{"formula": "BaPd4Sn4", "sg": "I4/m", "xc": "r2SCAN", "NN Pd–Sn separation [Å]": 2.64, "NN Ba–Pd separation [Å]": 3.43}
{"formula": "CeRuAsH", "sg": "P4/nmm, No. 129", "xc": "r2SCAN", "NN Ce–H separation [Å]": 2.45, "NN Ru–As separation [Å]": 2.45}
{"formula": "CaYIn₂Te₄", "sg": "P2/m, No. 10", "xc": "r²SCAN+rVV10", "NN Y–Te separation [Å]": 3.08, "NN Ca–Te separation [Å]": 3.17, "NN In–Te separation [Å]": 3.19}
{"formula": "PrCo2Ga8", "sg": "Pbam", "xc": "r2SCAN", "NN Co–Ga separation [Å]": 2.30, "NN Pr–Ga separation [Å]": 3.09}
{"formula": "Ag₄Al₅", "sg": "Cm, No. 8", "xc": "r2SCAN", "NN Ag–Al separation [Å]": 2.67, "shortest Al–Al distance [Å]": 2.75}
{"formula": "Cu10MgO2(PO4)6", "sg": "P-1", "xc": "r2SCAN", "NN P–O separation [Å]": 1.50, "NN Cu–O separation [Å]": 1.85, "NN Mg–O separation [Å]": 2.00}
{"formula": "LiAlO2", "sg": "P41212", "xc": "r2SCAN", "NN Al–O separation [Å]": 1.76, "NN Li–O separation [Å]": 1.94}
{"formula": "Mg₂TeI₂", "sg": "R3̄m, No. 166", "xc": "r²SCAN+rVV10", "NN Mg–I separation [Å]": 2.92, "NN Mg–Te separation [Å]": 2.96}
{"formula": "Sr2Mg15Ag2", "sg": "R-3m", "xc": "r2SCAN", "shortest Ag–Ag distance [Å]": 2.96, "shortest Mg–Mg distance [Å]": 2.97, "NN Sr–Ag separation [Å]": 3.60}
{"formula": "tetragonal K₂ReCl₆", "sg": "P4/mnc, No. 128", "xc": "r²SCAN+rVV10", "NN Re–Cl separation [Å]": 2.36, "NN K–Cl separation [Å]": 3.26}
{"formula": "NaAg3Cl4", "sg": "I-42m", "xc": "r²SCAN+rVV10", "NN Ag–Cl separation [Å]": 2.59, "NN Na–Cl separation [Å]": 2.69}
{"formula": "Hg₅S₄Cl₂", "sg": "Cm, No. 8", "xc": "r²SCAN+rVV10", "NN Hg–S separation [Å]": 2.48, "NN Hg–Cl separation [Å]": 2.53}